Computed values

- rock-salt MgO co-substituted on the Mg site by 1 Nb and 3 Li in 16 formula units, lowest arrangement found, stress-free, space group Fmm2, pseudocubic axes a ≤ b ≤ c, single domain at 0 K and fixed strain: DFT (LDA) (remark: not checked against measurements; r2SCAN+rVV10 misses the rise in permittivity seen in real (Be,Mg)O films) differential permittivity along c averaged over fields from −1 to +1 MV/cm 13.2, ΔPc at 1 MV/cm 1.08 μC cm⁻², energy stored per unit volume in a 1 MV/cm field parallel to c 0.54 J/cm³
- perovskite-phase SrZrO3 with 1 scandium substituted for zirconium and 1 hydrogen interstitial for every 8 formula units, lowest-energy config. found, stress = 0, SG P1, pseudocubic a ≤ b ≤ c, single domain, 0 K, const. strain: r2SCAN+rVV10 with PBEsol's Born charges and ε∞ (remark: not checked against measurements; the cell is polar, so this may be a frozen ferroelectric's response) differential permittivity along c averaged over fields from −1 to +1 MV/cm 34.7, induced dipole moment per unit volume at 1 MV/cm along +c or −c, whichever is dielectrically stiffer 2.98 μC cm⁻², stored energy density at 1 MV/cm along c (stiffer field polarity) 1.48 J/cm³, field-induced polarisation along c at 1 MV/cm, softer sense 2.98 μC cm⁻², ESD at 1 MV/cm (along c, softer polarity) 1.49 J/cm³
- anatase TiO2 with 1 La for Ti and 1 Sb for Ti in 16 formula units, lowest arrangement found, stress-free, space group Pm, the ideal anatase cell's axes a ≤ b, single domain at 0 K and fixed strain: DFT (LDA) (remark: the same calculation in r2SCAN+rVV10 missed its lab check; functionals give different space groups; the cell is polar, so this may be a frozen ferroelectric's response) large-signal permittivity along b over ±1 MV/cm 63.6, ΔPb from 0 to 1 MV/cm (E ∥ b) 5.55 μC cm⁻², stored energy density U under an electric field of 1 MV/cm along b 2.34 J/cm³
- perovskite-type SrZrO3 in which 1 Sr are replaced by La and 1 Sr by K, per 8 formula units, lowest-energy configuration found, zero stress, space group Pm, pseudocubic axes a ≤ b ≤ c, single-domain response at 0 K and constant strain: DFT-PBEsol (remark: not checked against measurements; the cell is polar, so this may be a frozen ferroelectric's response) large-signal permittivity along b over ±1 MV/cm 38.2, induced polarization along b at 1 MV/cm (stiffer sense) 3.29 μC cm⁻², b-axis energy storage density (ESD) at 1 MV/cm in the stiffer sense 1.64 J/cm³, electric-field-induced polarisation under 1 MV/cm in the more polarisable sense of the b axis 3.30 μC cm⁻², energy storage density at 1 MV/cm along b, in the softer direction 1.65 J/cm³